DFT results

Compound & Space group & System & Method & Result \\
\hline
AlB4N5 & I-4m2 & under uniaxial strain of +1% in the [110] direction & G0W0+BSE & binding energy of the lowest Q = 0 exciton 0.375 eV; index of refraction at 589 nm (excitons included) 2.141 \\
Ca4Ga6O13 & I-43m & - & HSE06+BSE & binding energy of the lowest Q = 0 exciton 0.655 eV; index of refraction at 589 nm (excitons included) 1.793 \\
BaSiF6 (barium silicofluoride) & R-3m & under uniaxial strain of +3% in the [0001] direction & HSE06+BSE & binding energy of the lowest Q = 0 exciton 1.624 eV; index of refraction at 589 nm (excitons included) 1.511 \\
MgPbF6 & R-3 & - & G0W0+BSE & binding energy of the lowest Q = 0 exciton 1.146 eV; spectral position of the lowest-energy bright exciton 4.314 eV; index of refraction at 589 nm (excitons included) 1.678 \\